DFT results

1. (2×1)-reconstructed Si(100) surface with each dimer atom capped by one Cl, Si atom (in H2ISi; bonded to 2 H and I, and to Cl of the surface) of reacted SiH2I2 (split into ClH2ISi (with Cl from the slab, with no bond to the surface) and I (on Si)), surface concentration Γ = 0.85 nm⁻²: PBEsol ΔSCF on r2SCAN+rVV10 geometries (remark: its lab check passed, but had no case like this; other products may be lower) Si 2p3/2 XPS peak position on a binding-energy scale zeroed at the adsorbate-free surface's vacuum level and calibrated with one measured line 107.46 eV, Si 2p3/2 chemical shift referenced to the substrate's own Si 2p3/2 line 2.45 eV
2. hydroxylated α-cristobalite SiO2(101) (single silanols, 4.9 OH/nm²), band of the rock of CH3 bonded to N (mixed with the antisymmetric deformation of CH3 bonded to N; N-C stretch of CH3 bonded to N; the highest in wavenumber of 3 such; one mode per cell) at the reacting site after the step O-Hf(C5H5)(NMe2)2* → O-HfH(C5H5)(NMe2)* + MeN=CH2 (earlier: HfCp(NMe2)3 binds at O-H and loses NMe2 as HNMe2), cell area 1.6 nm²: rev-vdW-DF2 (remark: not checked against measurements; the product may have lower forms) absolute IR intensity A per cell (E-field perpendicular to the surface) 7.4 km/mol
3. gaseous HfCl(NH2), name: amidochlorohafnium: ωB97M-V//ωB97X-D3(BJ) (remark: the spin-orbit correction may lower a closed shell slightly too much) ground-state multiplicity 1
4. bare TiN(100), H2 adsorbed on a full inhibitor layer of hexamethyldisilazane (bound by SiMe3(NHSiMe3) → Si2C6H18N* + ½ H2; 1.7 per nm²), 1.78 nm² cell: transition-state theory on optB88-vdW//r2SCAN+rVV10 (remark: r2SCAN+rVV10 missed its lab check on layers' densities and losses) decadic logarithm of the molecular desorption rate constant in s⁻¹ at 150 °C 11.4, decadic logarithm of the molecular desorption rate constant in s⁻¹ at 250 °C 11.4, decadic logarithm of the molecular desorption rate constant in s⁻¹ at 350 °C 11.3, decadic logarithm of the molecular desorption rate constant in s⁻¹ at 450 °C 11.3
5. Ir3Lu5 (P6_3/mcm, No. 193), r2SCAN lattice parameters and atomic positions: r2SCAN + spin-orbit coupling + Boltzmann transport with a constant relaxation time (remark: the same calculation in r2SCAN missed its lab check on Hall coefficients for a constant mean free path; the mean Hall coefficient's sign depends on the scattering that is assumed; may not be converged) ordinary Hall coefficient for B ∥ a and ωcτ ≪ 1 at 295 K (RH < 0 for electrons) -0.008 ×10⁻¹⁰ m³/C, ordinary weak-field Hall coefficient at 295 K with the field along the c axis (negative for electron-like carriers) 1.91 ×10⁻¹⁰ m³/C, ordinary RH at 295 K (low-field limit, directional average, negative if electron-like) 0.630 ×10⁻¹⁰ m³/C
6. CCHCCHCHCC adsorbed on Ru(0001) precovered with 7.9 O per nm², 1.02 nm² cell: rev-vdW-DF2 net charge of the adsorbed species by Bader analysis -1.12 e, change in surface work function after adsorption -0.80 eV, highest unscaled harmonic adsorbate frequency ω_max 3039 cm-1
7. InGaZnO4 in a low-density amorphous state at 4.75 g/cm³, Zn atom (bonded to 4 O at 1.91 to 2.09 Å), quenched structure 2, no defects: r2SCAN (remark: such values missed their lab check; a learned potential made the glass) C_Q (e²qQ/h) of ⁶⁷Zn 13.9 MHz, EFG tensor asymmetry 0.69
8. SiCl3N(CH3)2 adsorbate on the Si termination of TiSi(210) (axis convention b < c < a): r2SCAN+rVV10//rev-vdW-DF2 (remark: the same calculation in rev-vdW-DF2 missed its lab check on binding energies) harmonic free energy of adsorption at 10 Pa and 200 °C 0.44 eV, harmonic free energy of adsorption at 10 Pa and 300 °C 0.70 eV, harmonic free energy of adsorption at 10 Pa and 400 °C 0.97 eV
9. ordered Hf0.5Zr0.5O2 (Pc, No. 7), complex of the O vacancy and the O vacancy, polar orthorhombic phase, Hf and Zr in alternate (001) planes, charge -1, spin 1/2, on the O site with 2 Hf and 2 Zr at a mean 2.19 Å and the O site with 2 Hf and 2 Zr at a mean 2.19 Å, about C1 symmetry, nucleus: Zr with 6 O at 2.09 to 2.33 Å, 3.44 Å from the atom with the most spin: DD-PBE0 on HSE06 geometries (remark: this charge is never the stable one) site spin magnetisation (Voronoi-cell integration) 0.055 electrons
10. step MoF5* + Si* → MoF4* + SiF* on the Si-terminated (112) facet of the tetragonal phase of MoSi2: RPBE//rev-vdW-DF2 (remark: further bonds break past the saddle) barrier height from the separately adsorbed reactants 0.65 eV
11. adsorbed SiI3OC(CH3)(CHC(CH3)(O)) on IrSi(011) (Si termination, lattice parameters b < a < c): r2SCAN+rVV10//rev-vdW-DF2 (remark: the same calculation in rev-vdW-DF2 missed its lab check on binding energies; a lower, chelated state may have been missed) harmonic free energy of adsorption at 10 Pa and 200 °C -1.32 eV, harmonic free energy of adsorption at 10 Pa and 300 °C -0.99 eV, harmonic free energy of adsorption at 10 Pa and 400 °C -0.67 eV
12. P-O bond-breaking step in PSG wet etching by aqueous H3PO4 (cluster model PO(OH)2-OSi(OH)3), 1 M etchant, +3 explicit H2O, direct reaction, no adduct formed: PBE0-D3(BJ)/SMD//B3LYP-D4 (remark: this method missed its lab check; the change with temperature is unreliable) common logarithm of the transition-state theory (TST) rate per bond per second in 1 molar etchant at 80 °C -9.8, common logarithm of the transition-state theory (TST) rate per bond per second in 1 molar etchant at 160 °C -6.2
13. Zr-doped wurtzite Al0.75Sc0.25N with Zr on 6.25% of cation sites and charge-compensating vacancies on 2.08% of cation sites, no applied stress, one SQS realization with cell contents Al32Sc12Zr3N48, uniformly poled (one domain): r2SCAN+rVV10 (remark: this method missed its lab check) piezoelectric coefficient d33 20.5 pm/V, piezoelectric coefficient d31 -7.1 pm/V, piezoelectric coefficient d15 -2.1 pm/V, effective piezoelectric coefficient d33,f of a clamped film along c 12.25 pm/V
14. surface reaction CH3Cl* → CH3* + Cl* on the Si-terminated PtSi(011) surface (axes b < a < c): harmonic transition-state theory on r2SCAN+rVV10//rev-vdW-DF2 (remark: the same calculation in rev-vdW-DF2 missed its lab check on barriers) lg(k_fwd/s⁻¹) at 200 °C 8.5, lg(k_fwd/s⁻¹) at 300 °C 9.2, lg(k_fwd/s⁻¹) at 400 °C 9.7, log10 of the reverse reaction rate per site in s⁻¹ at unit coverages and 300 °C -16.1, log₁₀ of the surface reaction probability per collision from the gas phase at 300 °C -2.0
15. S substituting for Co at the coincidence interface of Si-terminated CoSi2(111) with Ta-terminated WC-type TaN(0001), one solute atom per 0.86 nm², matched at 7:12 surface cells, rotated by 10.9°, TaN strained by -2.2% and -2.2%: RPBE (remark: not checked against measurements; an idealized interface, with no sites tried inside the TaN) impurity segregation energy at the most favourable site with respect to a substitutional lattice site in bulk CoSi2 (negative = exothermic) -0.24 eV
16. slab model of the monoclinic HfO2 (-111) surface (P21/c, free-standing, 6 cation layers), bare, doped with 1 Y for Hf and 1 interstitial H per 44 Å² cell, dopants in the second cation layer: LDA on r2SCAN+rVV10 geometries (remark: not checked against measurements) solution energy (taking up bixbyite Y2O3 and H2O and giving off monoclinic HfO2) -0.154 eV per Y, dopant-induced shift in the vacuum-level step ΔE_vac (dopant side minus far side) 0.06 eV